Simulation summary

IrO3 (space group R-3c, No. 167) was studied in r2SCAN, where its magnetic moment equals 0.00 μ_B/atom.
LuPO4 (space group I41/a, No. 88) was studied in r2SCAN, where its magnetic moment equals 0.00 μ_B/atom.
Within PBE, RbAg3Se2 (space group C2/m, No. 12) is found to have a magnetic moment of 0.00 μ_B/atom.
Ba2MgRhSn2 (space group P4/nmm, No. 129) was studied in r2SCAN, where its magnetic moment equals 0.00 μ_B/atom.